First-principles data

Cd$_{2}$Cl$_{8}$Cs$_{3}$Rb (P$\bar{3}$m1, trigonal)
functional: r2SCAN+rVV10 shifted to the HSE06 gap
refractive index at long wavelengths: 1.61
electronic permittivity: 2.60
refractive index at 589 nm: 1.63
birefringence at long wavelengths: 0.048
birefringence at 589 nm: 0.052
Abbe number: 42

Ag$_{3}$LiMn$_{2}$O$_{6}$ (C2/m, monoclinic)
functional: r2SCAN+U shifted to the HSE06 gap
refractive index at long wavelengths: 2.70
electronic permittivity: 7.30
refractive index at 589 nm: 3.01
birefringence at long wavelengths: 0.087
birefringence at 589 nm: 0.159
onset of direct absorption at 1 per μm: 2.56 eV

I$_{8}$K$_{6}$Sr (Fm$\bar{3}$m, cubic)
functional: r2SCAN shifted to the HSE06 gap+SOC
refractive index at long wavelengths: 1.73
electronic permittivity: 2.98
refractive index at 589 nm: 1.77
Abbe number: 26
onset of direct absorption at 1 per μm: 4.83 eV
calculated onset above band gap: 0.02 eV

AmTiSiO5 (Cc)
functional: r2SCAN+U shifted to the HSE06 gap
refractive index at long wavelengths: 2.61
electronic permittivity: 6.80
refractive index at 589 nm: 1.76
birefringence at long wavelengths: 1.008
birefringence at 589 nm: 1.079
onset of direct absorption at 1 per μm: 1.10 eV

Cl$_{6}$InK$_{2}$Pu (P2$_{1}$/c, monoclinic)
functional: r2SCAN+rVV10 shifted to the HSE06 gap
refractive index at long wavelengths: 1.72
electronic permittivity: 2.96
refractive index at 589 nm: 1.75
birefringence at long wavelengths: 0.017
birefringence at 589 nm: 0.019
Abbe number: 31

At$_{3}$Ir (C2/m, monoclinic)
functional: r2SCAN shifted to the HSE06 gap+SOC
refractive index at long wavelengths: 3.28
electronic permittivity: 10.8
refractive index at 589 nm: 3.15
birefringence at long wavelengths: 0.224
birefringence at 589 nm: 0.348
onset of direct absorption at 1 per μm: 1.30 eV

AgAsO$_{5}$Zr (C2/c, monoclinic)
functional: r2SCAN shifted to the HSE06 gap
refractive index at long wavelengths: 1.90
electronic permittivity: 3.60
refractive index at 589 nm: 1.93
birefringence at long wavelengths: 0.121
birefringence at 589 nm: 0.134
Abbe number: 35

LaRb$_{2}$Te$_{4}$Y (P2/m, monoclinic)
functional: r2SCAN+rVV10 shifted to the HSE06 gap
refractive index at long wavelengths: 2.44
electronic permittivity: 5.94
refractive index at 589 nm: 2.73
birefringence at long wavelengths: 0.147
birefringence at 589 nm: 0.264
onset of direct absorption at 1 per μm: 2.68 eV

Br$_{6}$PbRb$_{2}$ (Fm$\bar{3}$m, cubic)
functional: r2SCAN+rVV10 shifted to the HSE06 gap
refractive index at long wavelengths: 2.08
electronic permittivity: 4.34
refractive index at 589 nm: 2.18
onset of direct absorption at 1 per μm: 1.46 eV
calculated onset above band gap: 0.46 eV
onset of direct absorption at 10 per μm: 2.26 eV

SrAcAl3O7 (Cmm2)
functional: r2SCAN shifted to the HSE06 gap
refractive index at long wavelengths: 1.72
electronic permittivity: 2.95
refractive index at 589 nm: 1.73
birefringence at long wavelengths: 0.017
birefringence at 589 nm: 0.018
Abbe number: 58

ZnCoF4 (P21/c)
functional: r2SCAN+U shifted to the HSE06 gap
refractive index at long wavelengths: 1.54
electronic permittivity: 2.36
refractive index at 589 nm: 1.55
birefringence at long wavelengths: 0.024
birefringence at 589 nm: 0.024
Abbe number: 68

B$_{5}$Ba$_{3}$Be$_{2}$HO$_{13}$ (Cm, monoclinic)
functional: r2SCAN shifted to the HSE06 gap
refractive index at long wavelengths: 1.65
electronic permittivity: 2.72
refractive index at 589 nm: 1.66
birefringence at long wavelengths: 0.049
birefringence at 589 nm: 0.051
Abbe number: 68